CdHgZn2Te4 (P-42m) by DFT (PBEsol) -> hole eff. mass (directional harmonic avg.) 0.093 mₑ, Voigt–Reuss–Hill shear modulus 18.18 GPa, polycrystalline Young's modulus (Hill) 48.15 GPa, C11 60.45 GPa, C12 37.70 GPa, C13 38.35 GPa
BaSr3Mg2Sb2As2 (Cm) by vdW-DF -> hole eff. mass (directional harmonic avg.) 0.386 mₑ, ΔH_mix relative to BaSr3Mg2Sb4 (Cm) and BaSr3Mg2As4 (Cm) -4.336 meV/atom
MgCdSi2As4 (I-4) by HLE16 -> hole eff. mass (directional harmonic avg.) 0.262 mₑ
ZnIn2SnO6 (R3) by DFT (PBEsol) -> hole eff. mass (directional harmonic avg.) 1.940 mₑ, Voigt–Reuss–Hill shear modulus 57.44 GPa, polycrystalline Young's modulus (Hill) 153.8 GPa, C11 277.4 GPa, C12 146.7 GPa
MgZn2Se3 (P31m) by mBJ -> hole eff. mass (directional harmonic avg.) 0.528 mₑ
MgAg2Te2 (P-3m1) by r2SCAN meta-GGA -> hole eff. mass (directional harmonic avg.) 0.451 mₑ, Voigt–Reuss–Hill shear modulus 21.21 GPa, polycrystalline Young's modulus (Hill) 56.15 GPa, C11 74.28 GPa, C12 45.44 GPa
CaC4Se4 (I41/amd) by BEEF-vdW (remark: doubtful) -> hole eff. mass (directional harmonic avg.) 1.405 mₑ
CsSiH3 (P21/m) by SCAN+rVV10 -> hole eff. mass (directional harmonic avg.) 1.087 mₑ
Al2GaPO7 (Cm) by DFT (PBEsol) (remark: doubtful) -> hole eff. mass (directional harmonic avg.) 3.490 mₑ
Na2Tl3Br5 (C2/m) by r2SCAN meta-GGA -> hole eff. mass (directional harmonic avg.) 1.039 mₑ
Cs2AgBr (R3m) by r2SCAN meta-GGA -> hole eff. mass (directional harmonic avg.) 2.181 mₑ
RbAlBr3Cl3 (P1) by r2SCAN meta-GGA (remark: doubtful) -> hole eff. mass (directional harmonic avg.) 6.554 mₑ
ordered Cd0.8Hg0.2Te (I-4m2) by DFT (PBEsol) -> hole eff. mass (directional harmonic avg.) 0.081 mₑ, Voigt–Reuss–Hill shear modulus 14.13 GPa, polycrystalline Young's modulus (Hill) 38.07 GPa, C11 64.72 GPa, C12 24.44 GPa
Sr3CaZn2N3Cl3 (Cm) by r2SCAN meta-GGA (remark: doubtful) -> hole eff. mass (directional harmonic avg.) 1.157 mₑ
CaAg2GeS4 (I222) by v2-sregTM -> hole eff. mass (directional harmonic avg.) 0.417 mₑ
AgPbSeI (R3m) by r2SCAN meta-GGA (remark: doubtful) -> hole eff. mass (directional harmonic avg.) 0.438 mₑ